DFT results

Ti2Ni2Si3 (Cmcm); r2SCAN; density 5.31 g/cc; energy relative to the most stable decomposition products 87 meV atom⁻¹; cohesive energy 5.34 eV per atom; electronic DOS g(EF) 0.52 per eV per atom
Y2MnC4 (Ibam); r2SCAN; density 4.99 g/cc; energy relative to the most stable decomposition products 24 meV atom⁻¹; cohesive energy 6.35 eV per atom; electronic DOS g(EF) 0.30 per eV per atom